First-principles data

Compound, Symmetry, Case, Method, Remark, Surface energy [J/m2]
Nb4Pt(100) slab, Fmmm, 6.9-Å-thick slab, DFT-HSE06, doubtful: it includes the strain energy of another functional's geometry, 2.67